According to PBE, tetragonal ZrHfO4 [I41/a, tetragonal] (biaxially strained by +2% in the (001) plane) has a strain energy of 14.42 meV atom⁻¹ and an average in-plane stress (tensile positive) of 10.07 GPa.
According to PBE, monoclinic NbTaO5 [P21/m, monoclinic] (+2.4% uniaxial strain parallel to [010]) has a strain energy of 14.30 meV atom⁻¹ and a longitudinal stress in uniaxial tension (+) or compression (−) of 13.85 GPa.